Simulation summary

| formula | system | functional | remark | result |
|---|---|---|---|---|
| a-SiOCN containing 11 at.% H (Si40O40N18C10H14 cell) | reaction Si-O + H2 → Si-H + H-O of one molecule with one Si-O bond, one bond chosen as representative, 1.62 Å long, coordination 3 O + 1 N at the attacked Si and 2 Si at the leaving O, angle at that O 120° | r²SCAN+rVV10 | the glass is a bond-switching model | computed gap of the cell at Γ (before the molecule comes) 4.89 eV; computed gap of the cell at Γ (with the molecule beside it, before it reacts) 4.94 eV |
| hydrogenated amorphous silicon carbonitride (a-SiCN:H, 39 at.% H, Si36N22C28H54 cell) | reaction Si-C + HF → Si-F + H-C of one molecule with one Si-C bond, scission of one 1.92 Å bond chosen for its low-lying transition state, with 2 N and 2 C around the attacked silicon and 1 H and 3 Si around the leaving carbon, whose other bonds lie 93°, 102° and 146° from it | r²SCAN+rVV10 | the glass is a bond-switching model | computed gap of the cell at Γ (before the molecule comes) 3.94 eV; computed gap of the cell at Γ (with the molecule beside it, before it reacts) 4.03 eV; computed gap of the cell at Γ (at the transition state) 4.01 eV; computed gap of the cell at Γ (in the product) 4.05 eV |
| porous organosilica glass (SiCOH) with Me/Si = 2/3 (simulation cell: Si27C18O45H54) | reaction Si-CH3 + H2 → Si-H + CH4 of one molecule with one Si-CH3 bond, site selected as typical, Si–C distance 1.84 Å, first shell of 3 O and 1 C for the attacked Si, 3 H and 1 Si for the leaving C, Si–C–neighbor angles 111°, 111°, 112° | PBE0-D3(BJ) on r²SCAN+rVV10 geometries | the glass is a bond-switching model | computed gap of the cell at Γ (before the molecule comes) 7.70 eV; computed gap of the cell at Γ (with the molecule beside it, before it reacts) 7.75 eV; computed gap of the cell at Γ (at the transition state) 6.22 eV; computed gap of the cell at Γ (in the product) 7.73 eV |
| borophosphosilicate glass with a 3:2:14 molar ratio of boron to phosphorus to silicon (model composition Si28B6P4O75) | reaction P-O + H2O → P-OH + H-O of one molecule with one P-O bond, at one 1.57 Å bond chosen for a low-energy saddle point, where the P under attack has 4 O neighbours and the leaving O has 1 P and 1 Si, its other bond lying at 128° to this one | r²SCAN+rVV10 | the glass is a bond-switching model | computed gap of the cell at Γ (before the molecule comes) 5.71 eV; computed gap of the cell at Γ (with the molecule beside it, before it reacts) 5.35 eV; computed gap of the cell at Γ (in the product) 5.62 eV |
| amorphous Zr2Al2O7 | reaction Al-O + NH3 → Al-NH2 + H-O of one molecule with one Al-O bond, at one 1.96 Å bond picked as typical, with the attacked Al bonded to 5 O, and the leaving O to 1 Al and 2 Zr at angles of 102° and 139° to the bond | PBE0-D3(BJ) on r²SCAN+rVV10 geometries | a learned potential made the glass | computed gap of the cell at Γ (before the molecule comes) 5.81 eV; computed gap of the cell at Γ (with the molecule beside it, before it reacts) 5.75 eV |
| bridged organosilica glass (SiCOH) with 25% CH2 and 75% O bridges (simulated as Si32C16O48H32) | reaction Si-O + HBr → Si-Br + H-O of one molecule with one Si-O bond, single typical site: bond length 1.62 Å, Si under attack with 4 O neighbors, departing O with 2 Si neighbors and a bond angle of 136° | PBE0-D3(BJ) on r²SCAN+rVV10 geometries | the glass is a bond-switching model | computed gap of the cell at Γ (before the molecule comes) 7.17 eV; computed gap of the cell at Γ (with the molecule beside it, before it reacts) 7.22 eV |
| non-crystalline TiO2 | reaction Ti-O + HF → Ti-F + H-O of one molecule with one Ti-O bond, single reaction site picked for a low TS: breaking bond 1.88 Å, first shell of attacked Ti 6 O, first shell of leaving O 3 Ti, angles to the bond at leaving atom 94° and 131° | PBE0-D3(BJ) on r²SCAN+rVV10 geometries | a learned potential made the glass | computed gap of the cell at Γ (before the molecule comes) 4.97 eV; computed gap of the cell at Γ (with the molecule beside it, before it reacts) 4.99 eV |
| amorphous Hf2Si2O5N2 | reaction Hf-N + H2O → Hf-OH + H-N of one molecule with one Hf-N bond, at one 2.01 Å bond picked for a low transition state, with the attacked Hf bonded to 3 O and 2 N, and the leaving N to 4 Hf at angles of 96°, 103° and 151° to the bond | PBE0-D3(BJ) on r²SCAN+rVV10 geometries | a learned potential made the glass | computed gap of the cell at Γ (before the molecule comes) 4.85 eV; computed gap of the cell at Γ (with the molecule beside it, before it reacts) 4.80 eV |
| non-crystalline Si2N2O | reaction Si-O + HBr → Si-Br + H-O of one molecule with one Si-O bond, single site chosen for a low-energy transition state: bond length 1.62 Å, Si under attack with 2 O and 2 N neighbors, departing O with 2 Si neighbors and a bond angle of 120° | PBE0-D3(BJ) on r²SCAN+rVV10 geometries | a learned potential made the glass | computed gap of the cell at Γ (before the molecule comes) 4.96 eV; computed gap of the cell at Γ (with the molecule beside it, before it reacts) 4.94 eV |
| a-SiBCN containing 8 at.% H (Si28B24N54C8H10 cell) | reaction B-C + NH3 → B-NH2 + H-C of one molecule with one B-C bond, at one 1.55 Å bond taken as typical, where the attacked boron bonds to 2 N and 1 C and the departing carbon to 2 B and 2 Si, making angles of 99°, 111° and 118° with the bond | PBE0-D3(BJ) on r²SCAN+rVV10 geometries | the glass is a bond-switching model; this glass's gap and easiest reactions may be those of defects | computed gap of the cell at Γ (before the molecule comes) 4.09 eV; computed gap of the cell at Γ (with the molecule beside it, before it reacts) 4.00 eV; computed gap of the cell at Γ (at the transition state) 4.07 eV; computed gap of the cell at Γ (in the product) 4.08 eV |
| non-crystalline GeO2 | reaction Ge-O + H2O → Ge-OH + H-O of one molecule with one Ge-O bond, attack at Ge 4-fold coordinated by O, leaving O 2-fold coordinated by Ge with a 114° bond angle, one 1.77 Å bond chosen for low TS and product energies | PBE0-D3(BJ) on r²SCAN+rVV10 geometries | a learned potential made the glass | computed gap of the cell at Γ (before the molecule comes) 5.71 eV; computed gap of the cell at Γ (with the molecule beside it, before it reacts) 5.31 eV; computed gap of the cell at Γ (at the transition state) 5.60 eV; computed gap of the cell at Γ (in the product) 5.16 eV |
| non-crystalline HfO2 | reaction Hf-O + CH3OH → Hf-OCH3 + H-O of one molecule with one Hf-O bond, attack on Hf bonded to 8 O, cleaving one typical 2.2 Å bond to O that links 3 Hf, at 103° and 144° to that bond | r²SCAN+rVV10 | a learned potential made the glass | computed gap of the cell at Γ (before the molecule comes) 4.43 eV; computed gap of the cell at Γ (with the molecule beside it, before it reacts) 4.34 eV |
| amorphous SiO2 with one OH group to six Si (modelled as Si36O75H6) | reaction Si-O + H2 → Si-H + H-O of one molecule with one Si-O bond, at one 1.61 Å bond picked as typical, with the attacked Si bonded to 4 O, and the leaving O to 2 Si at an angle of 157° to the bond | PBE0-D3(BJ) on r²SCAN+rVV10 geometries | the glass is a bond-switching model | computed gap of the cell at Γ (before the molecule comes) 8.32 eV; computed gap of the cell at Γ (with the molecule beside it, before it reacts) 8.23 eV; computed gap of the cell at Γ (at the transition state) 7.43 eV; computed gap of the cell at Γ (in the product) 8.19 eV |
| non-crystalline Al2O3 | reaction Al-O + H2 → Al-H + H-O of one molecule with one Al-O bond, attack on Al bonded to 5 O, cleaving one typical 1.79 Å bond to O that links 3 Al, at 121° and 129° to that bond | PBE0-D3(BJ) on r²SCAN+rVV10 geometries | a learned potential made the glass; the attacked bond doesn't fully break; a higher saddle may lie on the way | computed gap of the cell at Γ (at the transition state) 5.19 eV |
| a-SiC:H with 42 at.% H (modeled as Si40C44H60) | reaction Si-H + HF → Si-F + H2 of one molecule with one Si-H bond, one representative scissile bond of 1.48 Å, first coordination shells: 1 H and 3 C around the attacked Si, 1 Si around the leaving H | PBE0-D3(BJ) on r²SCAN+rVV10 geometries | the glass is a bond-switching model | computed gap of the cell at Γ (before the molecule comes) 4.57 eV; computed gap of the cell at Γ (with the molecule beside it, before it reacts) 4.56 eV; computed gap of the cell at Γ (at the transition state) 4.54 eV; computed gap of the cell at Γ (in the product) 4.60 eV |